1. hexagonal La2O3 (P-3m1), B on La's site: DFT-r2SCAN (remark: the spin is unsure) no. of unpaired e⁻ (charge +3) 1, no. of unpaired e⁻ (charge +2) 0.0, no. of unpaired e⁻ (charge 0) 0.0, no. of unpaired e⁻ (charge -1) 1, no. of unpaired e⁻ (charge -2) 0.0
2. cubic ordered Ga$_{0.75}$Al$_{0.25}$P (No. 215), Ir substituting for Al, ordered alloy: DFT-r2SCAN (remark: the spin is unsure; a lower state may be missing) no. of unpaired e⁻ (charge +1) 1, Ir local moment for q = +1 (PAW sphere) 0.34 μB
3. tetragonal ordered Ga$_{0.5}$Al$_{0.5}$Sb (No. 115), vanadium substituting for Al, ordered alloy: r2SCAN+rVV10 no. of unpaired e⁻ (charge 0) 2, no. of unpaired e⁻ (charge -1) 3, V local moment for q = 0 (PAW sphere) 2.13 μB, V local moment for q = -1 (PAW sphere) 2.45 μB
4. LiNbO3-type lithium tantalate, Fe substituting for Li: DFT-r2SCAN no. of unpaired e⁻ (charge +4) 3, no. of unpaired e⁻ (charge +2) 5, no. of unpaired e⁻ (charge +1) 4, no. of unpaired e⁻ (charge 0) 3, no. of unpaired e⁻ (charge -1) 2, Fe local moment for q = +4 (PAW sphere) 2.48 μB